DFT results

1. WC (tungsten carbide) (space group No. 187), WC prototype, tensile loading in the [0001] direction at fixed hydrostatic pressure P = 8 GPa, other stresses relaxed, stress and strain referenced to equilibrium at P: r²SCAN (remark: past the first instability in r2SCAN) shortest W–C bond length at peak stress among bonds present in the unstrained crystal 2.41 Å, maximum W–C bond length at peak stress (bonds as defined in the unstrained crystal) 2.41 Å
2. Si-terminated HfSi(210) slab with SiBr3I adsorbed (bulk axes b < c < a): optB88-vdW//rev-vdW-DF2 (remark: the same calculation in rev-vdW-DF2 missed its lab check; an adsorbate has partly split; a pose with a barely broken bond is lower; some starts fell apart, so it may be short-lived) chemisorption or physisorption energy (negative if bound) -2.67 eV, E_f (vs. HBr(g), SiH4(g), HI(g), H2(g)) -5.67 eV
3. RhAl (rhodium aluminide) (space group No. 221), vanadium at the Al position: PBEsol on r²SCAN geometries (remark: not checked against measurements) heat of solution of vanadium (references: bulk V and bulk Al) 2.00 eV
4. fluorinated m-ZrO2(-111), F areal density 18.0 × 10¹⁴ cm⁻², ligand transfer F* + Sn(acac)2 → acac* + SnF(acac), which hands acac to a top Zr atom (originally bonded to 5 F and 3 O), periodic surface cell, 1.33 nm² in area: rev-vdW-DF2//r²SCAN+rVV10 (remark: not checked against measurements; the starting site has a lower form; the surface is metastable, as it has a lower form) E(most strongly bound state found) − E(separated reactants) -2.18 eV, ΔE_reaction, most strongly bound state found to noninteracting products 1.60 eV
5. diamond cubic silicon, interstitial vanadium neighboring Au at a substitutional site, total spin moment of 2 μB in the 0 charge state and 3 μB in the -1 charge state: DD-r²SCAN mass-weighted displacement ΔQ between charge states 0 and -1 1.19 amu^½ Å, maximum displacement of any atom between the q = 0 and q = -1 geometries 0.09 Å
6. third transition state in the aqueous cleavage of the Si-O bond of Si(OH)2F-OSiH3 (a cluster model of SiO2) by water, 2 further explicit waters, in pure water, associative path; at this point: H transfer: ωB97M-V/SMD//B3LYP-D4 Si-O Wiberg bond order (bond to the leaving group) 0.45, charge of the central Si in Knizia's intrinsic atomic orbital scheme 1.91 e, IAO charge on the leaving O -0.93 e
7. the gas-phase reaction MoH2Cp2 + SiH(OSiH3)3 → MoH(Si(OSiH3)3)Cp2 + H2, second reactant: a molecular model of a hydride; surface modeled: silica: ωB97X-D3(BJ) entropy of reaction at 298 K and 1 bar -76.6 J/(mol K), ΣZPE(products) − ΣZPE(reactants) -11.9 kJ mol⁻¹
8. Mo(PF3)6_ads → Mo(PF3)5_ads + PF3_ads on the Mo(110) slab (areal density of preadsorbed PF3 = 1.7 nm⁻²), slab area 1.75 × 10⁻¹⁴ cm² per cell: harmonic transition-state theory on RPBE//rev-vdW-DF2 (remark: a lower path, on which other bonds change too, may exist; only an estimate, as no saddle converged; may be too fast, as any rise to the separated fragments isn't counted; the reactant is unbound in this method, so this means little) log10 k_fwd (s⁻¹) at 200 °C -13.2, log10 k_fwd (s⁻¹) at 300 °C -8.7, log10 k_fwd (s⁻¹) at 400 °C -5.5
9. short-circuited Ti(0001)/wurtzite Al0.86Sc0.14N(0001)/Ti(0001) capacitor, 8 cation monolayers, zigzag-chain minority-cation order, hcp Ti epitaxially strained to the film, single-domain state: LDA on r²SCAN+rVV10 geometries (remark: the same calculation in HSE06 missed its lab check; an interface reacted) Φ_n (P pointing away from the interface) 0.57 eV, n-type Schottky barrier with polarisation pointing towards the interface 1.54 eV, φ_Bp at the interface where P points from the electrode into the film 2.77 eV, p-type Schottky barrier with polarisation pointing towards the interface 1.80 eV
10. amorphous SiO2 with a surface OH density of 4.1 nm⁻², band of the symmetric Si-O stretch of OH bonded to Si (mixed with the Si-O stretch of OH bonded to Si; one mode per cell), computational cell 1.5 nm² in area: HSE06-D3(BJ) (remark: not checked against measurements; one small patch, and a learned potential made the glass) IR intensity per cell with the field normal to the surface 27 km/mol
11. H at the Σ9 (114)[1-10] symmetric tilt boundary in body-centred cubic W, interstitial, 2.35 solute atoms/nm²: PBEsol+SOC + Landauer transport (remark: the same calculation in r2SCAN missed its lab check on pure metals' clean boundaries; may not be converged) change in specific resistance relative to the clean grain boundary -0.040 fΩ m², Sharvin-corrected specific resistance 1.56 fΩ m², average reflection probability R 55.8 %, Landauer conductance divided by cross-sectional area 0.3574 ×10¹⁵ S/m²
12. bare GaN(10-10), C atom (bonded to 2 H, C and Al, and to Ga of the surface) of intact adsorbed AlEt3, coverage 1.01 per nm²: HSE06 ΔSCF on r²SCAN+rVV10 geometries (remark: its lab check passed, but had no case like this; at best metastable, as a reacted form is lower) C 1s BE (vs. E_vac of the adsorbate-free surface, one-point calibration to experiment) 289.35 eV